formula & case & theory & remark & result \\
\hline
a-InGaZnO (In:Ga:Zn = 2:1:3) & O atom (bonded to 2 In and 1 Ga at 1.87 to 2.21 Å), defect-free, quenched sample 6 & HSE06 on r2SCAN geometries & such values missed their lab check; a learned potential made the glass & ¹⁷O quadrupole coupling constant (C_Q) 5.17 MHz \\
4H-SiC (P63mc) with a substitutional Mn concentration of 1.3×10²¹/cm³ (2.78% of Si lattice sites) & periodic array of neutral dopants, site beside 4 C (quasi-cubic), at the undoped r2SCAN lattice, site symmetry 3m, no spin-orbit coupling & LAK on r2SCAN geometries & not checked against measurements; another form is close in energy, and other methods may prefer it & calculated centre of the lowest majority-spin Mn d defect level in the gap relative to the valence-band edge 1.39 eV; calculated bottom of the lowest majority-spin Mn d level in the gap (above the valence band edge) 0.98 eV; calculated top of the lowest majority-spin manganese d state in the gap, referenced to the valence band top 1.76 eV; filling of the lowest majority-spin Mn d level in the gap 52 %; share on Mn of the lowest majority-spin Mn d level in the gap 49 % \\
diffusion of the Si self-interstitial along the coincidence interface of tetragonal MoSi2(110) with TiN(001) & matched at 6:12 surface cells, rotated by 1.7°, TiN strained by 2.7% and -3.8% & DFT (PBEsol) & the same calculation in r2SCAN missed its lab check; an idealized interface & E$_{m}$ along [$\bar{1}$11] 0.78 eV; migration barrier in the plane, perpendicular to [$\bar{1}$11] 0.78 eV; lowest-direction migration energy relative to bulk 0.37 eV; migration barrier in the easiest direction minus the bulk's, plus the segregation energy -3.24 eV \\
amorphous GaZnO_x (Ga/Zn = 2/1) & O atom (bonded to 2 Ga and 1 Zn at 1.82 to 1.92 Å), defect-free, quenched sample 7 & r2SCAN meta-GGA & such values missed their lab check; a learned potential made the glass & ¹⁷O quadrupole coupling constant (C_Q) 5.01 MHz; quadrupolar asymmetry 0.36 \\
isolated Si adatom on Mo(211) & - & r2SCAN+rVV10 & the slab's magnetism may be an artefact & distance to the closest Mo atom at the transition state for the easiest surface hop 2.49 Å; transition-state height above the clean surface's topmost atom, for the lowest-barrier hop 1.21 Å; net Bader charge at the saddle point of the lowest-energy hopping path -0.43 e; absolute Hirshfeld spin moment of the adatom at the saddle point of the easiest hop 0.01 Bohr magnetons \\
NH$_{3}$* → NH$_{2}$* + H* on Ir(111) precovered with 7.8 Cl/nm² & 1.03 nm² cell & optB88-vdW//rev-vdW-DF2 & the same calculation in rev-vdW-DF2 missed its lab check on clean surfaces' barriers; the layer rearranges into a higher form than its reference, and a lower one may exist; the search may have missed a lower arrangement of the layer & activation energy from the adsorbed reactant 2.03 eV; reverse activation barrier from the separately adsorbed products 0.58 eV; apparent activation energy relative to the gas-phase reactant 0.43 eV; coverage-induced shift of the transition-state energy from its clean-surface value, both relative to the gas phase 0.37 eV \\
α-quartz SiO2(10-10) with 7.6 vicinal silanols per nm², after replacing 0.8 OH per nm² by Cl & reaction OH(surface) + HCl(g) → Cl(surface) + H2O(g), 1.31 nm² cell & rev-vdW-DF2//r2SCAN+rVV10 & not checked against measurements & average reaction energy from zero to this coverage 0.50 eV \\
the reactant complex of the gas-phase protolysis RhF6 + (CH3)2NNH2 → Rh(CH3N(CH3)NH)F5 + HF & quartet & PW6B95-D3(BJ)//ωB97X-D3(BJ) & not checked against measurements & enthalpy minus the summed enthalpies of the isolated reactants, all at 298 K -343.1 kJ/mol \\